Calculations on the band of the symmetric Ga-C stretch of CH3 bonded to Ga (mixed with the Ga-O stretch of O bonded to Ga and Si; motion of the slab's own bonds; 2 modes per cell) at the reacting site after the step O-SiMe3* + GaMe3 → O-GaMe2* + SiMe4 (earlier: SiMe3(NMe2) binds at O-H and loses NMe2 as HNMe2) on α-cristobalite SiO2(101) surface with 4.9 single silanol groups per nm² (1.6 nm² cell) with r²SCAN+rVV10 (remark: such values missed their lab check in r2SCAN+rVV10; the product may have lower forms; less sure, as it couples to atoms that were held) yield a harmonic wavenumber of the band's lowest mode of 539 cm-1, a harmonic wavenumber of the band's highest mode of 563 cm-1, a harmonic wavenumber (as seen by a field normal to the surface) of 556 cm-1 and a harmonic wavenumber (as seen by a field parallel to the surface) of 550 cm-1. With PBEsol on r²SCAN geometries, we obtain for the recoil ejection of Br from the surface of reconstructed, initially unterminated m-HfO2(001) with 2 Br substituting for each O (0.9 per nm²) (kick along the outward normal to the Br atom, which has 1 Br-Hf bond to the surface and is outermost, 1.06 nm² cell at 0 K) (remark: not checked against measurements) a frozen-atom removal energy (to take neutral Br far away with every atom frozen) of 5.13 eV.